First-principles data

In-Ga-Zn oxide (amorphous, 3:1:2 metal atomic ratio), O atom (bonded to 2 Ga and 1 Zn at 1.81 to 1.91 Å), sample 4, generated by quenching, no defect introduced; r²SCAN with semicore states (remark: such values missed their lab check; a learned potential made the glass); nuclear quadrupole coupling constant C_Q of ¹⁷O: 2.41 MHz
CHCHCHCH on Si-terminated C54-TiSi2(111); rev-vdW-DF2; net Bader charge of the adsorbate: -1.92 e; adsorption-induced work function shift Δφ for a surface area of 1.36 nm² per adsorbate: -0.24 eV; ω_max of the adsorbate (harmonic): 3084 cm⁻¹
formation of CH2CN* and CH2* from CH2C(CH2)N* on the Ni/Si-terminated (111) facet of NiSi already carrying 13.0 Si adatoms per nm², surface cell area 1.16 nm²; optB88-vdW//rev-vdW-DF2 (remark: the same calculation in rev-vdW-DF2 missed its lab check on clean surfaces' barriers; the surface itself rearranges); Ea from the adsorbed reactant: 2.44 eV; activation barrier for the back reaction starting from separately adsorbed products: 2.33 eV; ETS(covered) − ETS(clean), both relative to the gas phase: 0.67 eV
In-Ga-Zn oxide (amorphous, 1:1:4 metal atomic ratio), O atom (neighbours Zn at 1.96 Å (which has 4 O), In at 2.06 Å (5 O), Zn at 2.07 Å (5 O), Zn at 2.24 Å (5 O)), pristine structure from quench run 3, 1 eV line broadening, absolute energy scale set by the measured peak of ZnO; r²SCAN with a full core hole (remark: not checked against measurements; a learned potential made the glass); cross section at the 1st of 2 maxima in the O K-edge NEXAFS spectrum: 1.08 Mb; maximum cross-section σ_max of O K-edge absorption peak 2 of 2: 0.70 Mb
gaseous phosphorus trifluoride (PF3), P atom (bonded to 3 F), single molecule in vacuum; r²SCAN ΔSCF on r²SCAN+rVV10 geometries; EB(P 2p3/2) (E_vac = 0, calibrated to one experimental line): 141.84 eV; ΔEB(P 2p3/2) relative to P bound to 3 H in PH3(g): 4.80 eV; P 2p3/2 BE shift, initial-state part (reference: P bonded to 3 H in gas-phase PH3): 4.02 eV; final-state component ΔE_final of the P 2p3/2 shift from P bonded to 3 H in PH3 gas: 0.78 eV
gaseous TiHCl3⁺, doublet, rearranged, cation of: trichlorohydridotitanium; ωB97X-D3(BJ); minimum Cl atomic spin population (Hirshfeld): 0.00; highest chlorine atomic spin population (Hirshfeld): 0.02
anatase cell of 16 TiO2 units in which calcium replaces 1 of the titanium atoms and 1 oxygen atom is missing, unstressed, most stable arrangement identified, Pm space group; r²SCAN+rVV10 (remark: not checked against measurements; functionals give different space groups); theoretical bandgap energy: 2.63 eV
adsorbed N2H4 on N/Ti-terminated TiN(100); optB88-vdW//rev-vdW-DF2 (remark: the same calculation in rev-vdW-DF2 missed its lab check); adsorption energy E_ads (negative = bound): -1.13 eV; energy of formation from NH3(g) and H2(g): 0.75 eV
one Ir atom on suspended single-layer 1H-TaS2 with two vertically aligned S vacancies, one per face; RPBE on rev-vdW-DF2 geometries (remark: the same calculation in r2SCAN+rVV10 missed its lab check); binding strength at the deepest site, measured from the isolated atom (positive if bound): 7.18 eV; penetration transition-state energy vs. free atom: -5.48 eV; energy relative to an adatom on the pristine sheet at its deepest site: -2.70 eV; energy relative to an adatom on the pristine sheet at the transition state for passing through: -1.00 eV
(001)Si/Si3N4 structure, Si atom (bonded to 4 Si at 2.37 to 2.50 Å; 2.4 Å from the defect's centre; 2.3 Å into the Si from the interface) at a Si vacancy with added 2 H (charge -1; spin moment 1 μB; 4.3 Å into the Si from the interface) in a stack; r²SCAN ΔSCF on HSE06 geometries (remark: atoms' shifts narrowly missed their lab check; one small model of the interface; the mean of any spin-split line; the frozen core made Si's shifts 12% too large in test molecules); Si 2p binding energy shift with respect to the same atom without the defect: -0.34 eV
gas-phase reaction In(acac)3 + HF → InF(acac)2 + Hacac, acac: acetylacetonato; transition-state theory on ωB97M(2)//PBE0-D3(BJ) (remark: not checked against measurements; the saddle lies below the separated products; the barrier from the reactants' complex may be much higher); log10 of the pseudo-first-order rate constant in s⁻¹ at 100 Pa of co-reactant and 200 °C: 0.3; log10 of the pseudo-first-order rate constant in s⁻¹ at 100 Pa of co-reactant and 300 °C: 0.7; log10 of the pseudo-first-order rate constant in s⁻¹ at 100 Pa of co-reactant and 400 °C: 0.9
atomic Cl adsorbed on Ni-terminated δ-Ni2Si(100) (axes b < a < c), surface cell area 1.05 nm²; optB88-vdW//rev-vdW-DF2 (remark: not checked against measurements; the surface itself rearranges); mean formation energy per adsorbate at 9.6 per nm², against Cl2(g): -1.61 eV
gaseous SiMe2(NEtMe), name: (ethylmethylamido)dimethylsilicon; B2GP-PLYP-D3(BJ)//ωB97X-D3(BJ) (remark: not checked against measurements); IP_vert: 6.29 eV; adiabatic ionization potential: 5.31 eV; electron affinity (vertical): 0.13 eV; adiabatic electron affinity: 0.76 eV; E(neutral) − E(anion) at the anion's equilibrium geometry: 1.52 eV
shorted capacitor of wurtzite Al0.67Sc0.33N (0001) on Ti-ended TiN(111) and under Al(111), 8 cation planes thick, ordered alloy with zigzag chains of the rarer cation, rock-salt TiN and fcc Al strained to fit the film, abrupt single-domain model, polarized toward the top interface; HSE06 band edges on the r²SCAN+rVV10 line-up (remark: this method missed its lab check; the bottom electrode is strained by up to 5.6%); electron barrier height for polarization directed away from the interface: 0.96 eV; Schottky barrier for electrons ΦBn (P toward the contact): 1.44 eV; hole barrier Φh at the interface with negative bound polarization charge: 3.27 eV; hole injection barrier at the electrode to which the polarization points: 2.79 eV
the product complex of the gas-phase reaction CH3C(O)OH + Si(OH)3(Si(OH)3) → SiH(OH)3 + Si(OH)3(OC(O)(CH3)), singlet; second reactant: a molecular model of an oxygen vacancy, which is an Si-Si bond; surface modeled: silica; PW6B95-D3(BJ)//ωB97X-D3(BJ) (remark: not checked against measurements); H − H(separated reactants) at 298 K: -171.9 kJ/mol
the reactant complex of the gas-phase reaction HfCl4 + Si(OH)(NH2)3 → Hf(OSi(NH2)3)Cl3 + HCl, singlet; second reactant: a molecular model of a silanol on nitride; surface modeled: silicon nitride; ωB97M-V//ωB97X-D3(BJ) (remark: not checked against measurements); H − H(separated reactants) at 298 K: -138.7 kJ/mol
isolated neutral P–Cl diatomic system, ΔE = E_pair − ΣE_atom, lowest electronic state identified; scalar-relativistic r²SCAN (remark: not checked against measurements); E_int at R = 1.6 Å: -0.245 eV; E_int at R = 1.8 Å: -2.953 eV
CHC adsorbed on Si-terminated Mo3Si(110); rev-vdW-DF2; shortest adsorbate-to-substrate C–Si bond distance: 1.88 angstrom; shortest adsorbate-to-substrate C–Mo bond distance: 2.14 angstrom; intra-adsorbate C–C bond length: 1.43 angstrom; adsorbate C–H bond length: 1.11 angstrom
HfO2(-111) (monoclinic, hydroxylated, 2.3 terminal OH nm⁻² + 2.3 bridging OH nm⁻²), C atom (in C9H21O3Ti; bonded to H, O and 2 C; one of 3 alike) of the adsorbed product of the step O-H* + Ti(OiPr)4 → O-Ti(OiPr)3* + iPrOH, coverage 0.76 × 10¹⁴ cm⁻²; HSE06 ΔSCF on r²SCAN+rVV10 geometries (remark: not checked against measurements; the product may have lower forms); core-level C 1s binding-energy shift (relative to C bonded to H, O and 2 C in gaseous Ti(OiPr)4): -0.42 eV
anatase TiO2 with 4 Ga for Ti and 4 Ta for Ti in 8 formula units, lowest arrangement found, stress-free, space group P2/c; HSE06 on r²SCAN+rVV10 geometries (remark: not checked against measurements); theoretical bandgap energy: 5.16 eV
Ti at the Σ3(111)[1-10] coherent twin boundary in fcc Rh, taking the place of rhodium atoms, 3.2 solute atoms per square nanometre; PBEsol + Landauer transport (remark: the same calculation in r2SCAN missed its lab check on pure metals' clean boundaries; may not be converged); ΔγGB (specific resistance change from the clean GB): 0.177 fΩ m²; RA: 0.255 fΩ m²; ⟨R⟩, average electron reflection probability: 36.0 %; G/A (Landauer): 1.409 ×10¹⁵ S/m²
gas-phase proton-transfer reaction HfF4 + N2H4 → Hf(NH2NH)F3 + HF; PW6B95-D3(BJ)//ωB97X-D3(BJ) (remark: the same calculation in ωB97M-V missed its lab check on transition metals' reaction enthalpies); enthalpy of reaction at 298 K: 57.7 kJ/mol
α-cristobalite SiO2(101) with 4.9 single silanols per nm², reaction O-Si(SiCl3)Cl2* + H2O → O-Si(SiCl3)Cl(OH)* + HCl (co-reactant's ligand exchange; following O-H* + Si2Cl6 → O-Si(SiCl3)Cl2* + HCl; the grafted Si is bonded to one O of the surface; SiCl3 = trichlorosilyl), 1.63 nm² cell; transition-state theory on ωB97M-V//r²SCAN+rVV10 (remark: r2SCAN+rVV10 missed its lab check on barriers); base-10 logarithm of the rate constant (s⁻¹) at 300 °C, with the adsorbed state as the initial state: 7.5; base-10 logarithm of the rate constant (s⁻¹) at 400 °C, with the adsorbed state as the initial state: 8.2
In-Ga-Zn oxide (amorphous, 2:3:1 metal atomic ratio), In atom (bonded to 6 O at 2.08 to 2.30 Å), sample 1, generated by quenching, no defect introduced; HSE06 on r²SCAN geometries (remark: such values missed their lab check, which had only other elements; a learned potential made the glass); nuclear quadrupole interaction constant C_Q(¹¹⁵In): -290 MHz
splitting of chemisorbed SiHBr into adsorbed SiH and a bromine adatom on Si-terminated MoSi2(112) with the tetragonal structure; rev-vdW-DF2 (remark: not checked against measurements; the surface itself rearranges); energy change of the surface reaction, each species adsorbed on its own: -0.34 eV
wurtzite Al0.67Sc0.33N co-doped with Ca (4.17% of cation sites) and Ti (4.17% of cation sites), fully relaxed, single Al28Sc16Ti2Ca2N48 SQS, single domain; DFT-PBEsol (remark: not checked against measurements); stiffness tensor element c11: 274 GPa; stiffness tensor element c12: 148 GPa; stiffness tensor element c13: 132 GPa; stiffness tensor element c33: 167 GPa; stiffness tensor element c44: 93 GPa
gas-phase dissociative electron attachment e⁻ + PCl2(SMe) → PCl(SMe) + Cl⁻; PBE0-D3(BJ)//ωB97X-D3(BJ) (remark: not checked against measurements); thermochemical threshold at 0 K: -0.23 eV
acid dissociation [Fe(H2O)6]²⁺ ⇌ [Fe(OH)(H2O)5]⁺ + H⁺ in water; LC-ωPBE-D3(BJ)/SMD//B3LYP-D4 with no outer waters and a literature proton hydration energy (remark: the same calculation in ωB97M-V/SMD missed its lab check; the method's mean absolute error on like measurements is 4.1 log units); pK_a at 25 °C: 9.3
gallium(III) phosphide (F-43m), shear displacement of 1/6[11-2] across the (111) slip plane, glide-set plane, p-type with a carrier density of 2×10²⁰ cm^-3; PBEsol on r²SCAN geometries (remark: not checked against measurements); γ_usf with in-plane atomic positions held fixed and relaxation along the plane normal: 1338 mJ/m²; generalized stacking fault energy (GSFE) at the end of the slip path, relaxed only normal to the fault plane: 37.4 mJ/m²
gas-phase reaction Al(CH3CH(CH2)CH3)2(dmap) → Al(CH3CH(CH2)CH3)2 + dmap, dmap: 1-dimethylamino-2-propoxide; PBE0-D3(BJ) (remark: not checked against measurements); reaction enthalpy at 298 K: 541.5 kJ/mol; reaction entropy at 298 K and 1 bar: 234 J/(mol K)
reaction CO* → C* + O* on Si-terminated CoSi2(111) precovered with 16.1 Si per nm², surface cell area 1.12 nm²; harmonic transition-state theory on RPBE//rev-vdW-DF2 (remark: the surface itself rearranges); log₁₀(k_−1/s⁻¹), reverse step, per site with θ = 1 for each reacting adsorbate, T = 300 °C: 1.6
gaseous TaOBr⁻, doublet, anion of: bromooxotantalum; ωB97M-V//ωB97X-D3(BJ); electronic energy of the quartet relative to the doublet: 0.38 eV